Calculated properties

## unsaturated Si bond (backing atoms Ge, Ge, Si) in the vicinity of the boundary between HfO<sub>2</sub>/SiO<sub>2</sub> and Si<sub>0.75</sub>Ge<sub>0.25</sub>(001) constrained to the Si in-plane lattice parameter, 0.6 Å into the Si0.75Ge0.25 from interface 4, the lower (001) face of Si0.75Ge0.25 against SiO2, total charge 0, reaction: Si• + H2 → Si-H + H
r²SCAN results
remark: one path at one site in one model; the released atom ends up bonded, not free; an end point may not be fully relaxed; the path dips below its end; the same calculation in HSE06 missed its lab check
energy change from the isolated neutral dangling bond and gaseous H<sub>2</sub> to the final state: 0.86 eV

## atomic Cl adsorbed on amorphous HfO2 with 6.7 F per nm², coverage 0.84 per nm²
r²SCAN+rVV10 results
remark: one small patch, and a learned potential made the glass; the surface is metastable, as it has a lower form
adsorbate net charge from Bader analysis: -0.70 e
ΔE<sub>vac</sub> on adsorption: 0.76 eV
absolute net spin population of the adsorbate from Hirshfeld analysis: 0.00 μ_B

## AlH<sub>2</sub>(acac) adsorbed on Al/Ir-terminated IrAl(110), acac: acetylacetonate
detailed balance with unit sticking on r²SCAN+rVV10//rev-vdW-DF2 results
remark: the same calculation in rev-vdW-DF2 missed its lab check on binding energies; a bond is so stretched that an adsorbate may be little more than its pieces
log₁₀ of the desorption rate coefficient in s⁻¹ at 200 °C: -27.2
log₁₀ of the desorption rate coefficient in s⁻¹ at 300 °C: -19.4
log₁₀ of the desorption rate coefficient in s⁻¹ at 400 °C: -13.9

## the reaction CH3NH2* → CH2NH2* + H* on Si-terminated PtSi(011) (axes b < a < c)
harmonic transition-state theory on RPBE//rev-vdW-DF2 results
remark: the barrier may be too low, as DFT didn't follow the whole path; a much lower path may exist
200 °C forward rate constant, log10(k/s⁻¹): -1.4
300 °C forward rate constant, log10(k/s⁻¹): 1.2
400 °C forward rate constant, log10(k/s⁻¹): 3.1
base-10 logarithm of the per-site reverse rate constant in s⁻¹ at 300 °C and unit coverages: 1.2
log10 γ at 300 °C, γ = reaction probability per gas-surface collision: -8.4

## alpha-quartz SiO<sub>2</sub>, lithium in an interstitial position (Li<sub>i</sub>), net spin 1 μB at charge 0 and 0 μB at charge -1
HISS results
remark: one charge is never the lowest (negative U)
configuration coordinate displacement ΔQ for the 0/-1 transition: 11.66 amu^½ Å
maximum atomic displacement between charge states 0 and -1: 1.47 Å

## atomic F adsorbed on GaN(10-10), with one NH2 on each top Ga and one H on each top N, coverage 1.01 per nm², reacted: on 1 Ga, H2N came loose from the slab, and in the surface 1 Ga-N bond opened
r²SCAN+rVV10 results
remark: not checked against measurements; other products may be lower
adsorption energy of the reacted state relative to the gas-phase molecule (negative if exothermic): -2.60 eV

## CoSi<sub>2</sub> (cobalt silicide) [Fm-3m, #225], fluorite-type structure, under a constant hydrostatic pressure of 4 GPa, in shear on (001) along [110], other stresses relaxed, stress and strain counted from the hydrostatic state
RPBE results
remark: past the first instability in r2SCAN
shear stress (true) at 21% applied shear strain: 14.4 GPa
shear stress (true) at 24.5% applied shear strain: 17.9 GPa
shear stress (true) at 28% applied shear strain: 21.0 GPa
shear stress (true) at 31.5% applied shear strain: 23.2 GPa
shear stress (true) at 35% applied shear strain: 24.1 GPa
shear stress (true) at 38.5% applied shear strain: 23.8 GPa

## Al-doped polar orthorhombic (Pca2_1) ZrO<sub>2</sub> with Al on 6.25% of cation sites, compensating vacancies on 1.56% and uncompensated vacancies on 1.56% of the O sites, stress-free, one quasi-random Zr30Al2O62 cell, uniform polarization reversal with oxygen crossing the cation planes, through Pbcm
LDA results
remark: the same calculation in r2SCAN+rVV10 missed its lab check; real films switch at far lower fields
forward intrinsic coercive field (maximum-slope estimate from the switching path): 15.9 MV/cm
intrinsic coercive field from the maximum slope of the switching path, backward: 13.3 MV/cm

## amorphous TiO2 with 4.1 OH per nm², reaction O-H* + hexyne → O-(hexyne·H)* (hexyne = 3-hexyne), 1.46 nm² cell
r²SCAN+rVV10 results
remark: one patch of a glass that a learned potential made; the saddle may be that of another motion
H–C separation at the saddle point for the bond that forms: 1.13 Å
C–O separation at the saddle point for the bond that forms: 2.45 Å
O–H separation at the saddle point for the bond that breaks: 1.69 Å
lower limit on the imaginary-mode wavenumber at the TS: 78 cm⁻¹
ΔZPE‡ relative to the separated reactants: -0.02 eV

## surface reaction AlH(CH<sub>3</sub>)<sub>2</sub>Cl(ads) + TaCl<sub>4</sub>(ads) → Ta(CH<sub>3</sub>)Cl<sub>4</sub>(ads) + AlH(CH<sub>3</sub>)Cl(ads) on Al-terminated Al<sub>3</sub>Ta(110)
harmonic transition-state theory on RPBE//rev-vdW-DF2 results
remark: the saddle is only one stage's, and another may be higher; the barrier may be too low, as DFT didn't follow the whole path; DFT didn't follow the whole path
base-10 logarithm of the per-site reverse rate constant in s⁻¹ at 300 °C and unit coverages: -4.0

## pristine (100) face of TiN, ordered monolayer of the amine C8H19N (R-NH2 → RNH2*, R = octyl), 3.74 molecules per nm², 1 per cell
r²SCAN+rVV10 on rev-vdW-DF2 geometries results
remark: not checked against measurements
ΔE<sub>rxn</sub> per molecule (vs uncoated surface + gas, negative if favourable): -1.59 eV
work function of the bare surface: 2.79 eV

## Ta-Be compound TaBe<sub>12</sub> [I4/mmm, #139], r2SCAN structure
LAK results
G/A (ballistic) across (001): 0.610 ×10¹⁵ S/m²
G/A (ballistic) across (100): 0.400 ×10¹⁵ S/m²
G/A (ballistic) across (110): 0.422 ×10¹⁵ S/m²
G/A (ballistic) across (101): 0.565 ×10¹⁵ S/m²
G/A (ballistic) across (111): 0.537 ×10¹⁵ S/m²

## gas-phase ion-pair formation e⁻ + CuCl(NCMe) → Cu(NCMe)⁺ + Cl⁻ + e⁻, NCMe: acetonitrile
B2GP-PLYP-D3(BJ)//ωB97X-D3(BJ) results
remark: not checked against measurements
thermodynamic energy threshold E<sub>thr</sub> at 0 K: 7.11 eV

## TiCl4 adsorbed on bare TaC(100), coverage 0.78 per nm², intact
r²SCAN+rVV10 results
shortest bond from adsorbate Cl to surface Ta: 2.56 Å
shortest bond from adsorbate Ti to surface C: 1.98 Å
largest change in Ti–Cl bond distance upon adsorption: 0.218 Å

## amorphous oxide of In and Ga in the atomic ratio 3:1, H atom (neighbours Ga at 1.61 Å (which has 3 O), In at 1.98 Å (5 O); nearest O at 2.70 and 2.77 Å) at an O vacancy holding two H (charge 0; as two H on metals; the missing O was bonded to 1 In and 2 Ga; nearest metals Ga at 1.8 Å, In at 2.2 Å, Ga at 2.5 Å, Ga at 2.9 Å and Ga at 3.5 Å)
LAK on r²SCAN geometries results
remark: such values missed their lab check, which had only other elements; a learned potential made the glass
C_Q(²H): 0.075 MHz
EFG asymmetry parameter η: 0.30

## Si<sub>2</sub>H<sub>6</sub> adsorbed on the clean m-ZrO<sub>2</sub>(-111) surface, coverage 0.75 per nm², intact
r²SCAN+rVV10 results
remark: at best metastable, as a reacted form is lower in r2SCAN+rVV10; some Bader basins are ill defined
adsorbate net charge from Bader analysis: 0.18 e

## Zn and Ge co-doped wurtzite GaN (8.33% and 8.33% of cation sites, respectively), stress-free, one quasi-random Ga40Zn4Ge4N48 cell, single domain
r²SCAN+rVV10 results
clamped-ion e33: -0.86 C m⁻²
e33^int: 1.61 C m⁻²
elastic constant C33 without internal-strain relaxation: 460 GPa

## a-In–Ga–Zn–O with cation ratio In:Ga:Zn = 1:2:1, Zn atom (bonded to 5 O; 3.62 Å from the defect) at an O vacancy holding one H (charge -1; as H on metal; the missing O was bonded to 1 In, 2 Ga and 1 Zn; nearest metals Ga at 1.8 Å, In at 2.0 Å, In at 2.2 Å, Zn at 2.5 Å and In at 3.2 Å)
LAK on r²SCAN geometries results
remark: such values missed their lab check; a learned potential made the glass; the structure isn't a minimum in HSE06; metals trap two of the electrons, and in HSE06 such forms are almost never as stable as charge +1
electric quadrupole interaction constant C_Q(⁶⁷Zn): 19.1 MHz

## β-Si3N4(0001) with 6.0 NH2 and 6.0 NH per nm², surface N atom (bonded to 2 H and Si, and to Ga of the adsorbate; donating an H bond to N; level with the adsorbate-free surface's top heavy atom) beside intact adsorbed GaMe3, coverage 0.67 per nm²
PBEsol ΔSCF on r²SCAN+rVV10 geometries results
remark: its lab check passed, but had no case like this
N 1s core ionization energy (relative to the vacuum level of the surface with no adsorbate, calibrated using one experimental peak): 402.51 eV
N 1s relative binding energy (substrate line set to zero): 1.96 eV

## bare Mo(110), MoO2Cl2 adsorbed on a full inhibitor layer of HCOOH (bound by HCOOH → CHO2* + ½ H2; 7.2 per nm²), 1.54 nm² cell
optB88-vdW//r²SCAN+rVV10 results
remark: not checked against measurements; the adsorbed precursor is ionized, so this holds only at about one per cell
adsorption energy for molecular (undissociated) adsorption, negative if favorable: -0.79 eV

## aqueous conversion of [Cu(CN)(H2O)4]⁺ (square pyramidal, doublet, ligand bound by 1 C) to [Cu(CN)(H2O)5]⁺ (octahedral, doublet, ligand bound by 1 C), balanced by liquid water; ligand, in any protonation state: cyanide
PBE0-D3(BJ)/SMD//B3LYP-D4 with no outer waters results
remark: not checked against measurements
change in standard Gibbs free energy at 25 °C: 4.7 kJ mol⁻¹

## lithium substituting for zinc at the 180-degree domain wall on (21-30) in wurtzite ZnO, an IDB* with a kink every 2½ cells, whose step moves those kinks, charge -1, one defect per 89 Å² of wall
r²SCAN on r²SCAN+rVV10 geometries results
remark: not checked against measurements; uncorrected for its images' field, which can attract the wall
binding energy of the defect to the domain wall, positive for attraction: 0.057 eV
magnitude of the defect energy difference between the two domains: 0.000 eV

## diffusion of the Sc self-interstitial along the Σ11 (113)[1-10] symmetric tilt grain boundary in L12 Al3Sc
GGA-PBEsol results
remark: not checked against measurements; the defect's lowest form includes an antisite, and might come apart
E<sub>seg</sub> relative to the same defect in bulk Al<sub>3</sub>Sc (negative = bound): -2.07 eV

## gas-phase reaction Ti(OH)(OMe)3 → Ti(OH)(OMe)2 + OMe
a collision-limit estimate on ωB97M-V//PBE0-D3(BJ) results
remark: not checked against measurements; unsure, as CCSD(T) disagrees
upper bound on log10(k∞/s⁻¹) at 200 °C: -21.7
upper bound on log10(k∞/s⁻¹) at 300 °C: -14.5
upper bound on log10(k∞/s⁻¹) at 400 °C: -9.4